monoclinic hafnium dioxide in No. 14, molybdenum interstitial (Mo(i)), charge -1, spin 1/2, about C1 symmetry, nucleus: Mo with 5 O at 2.12 to 2.36 Å and 3 Hf at 2.53 to 2.82 Å, part of the defect and with the most spin by DD-PBE0 on HSE06 geometries (remark: transition-metal guests' couplings missed their lab check; the orbital term is left out, and may be large) → isotropic ⁹⁵Mo hyperfine coupling a 72.0 MHz, axial ⁹⁵Mo hyperfine coupling b (A∥ = a + 2b) 26.0 MHz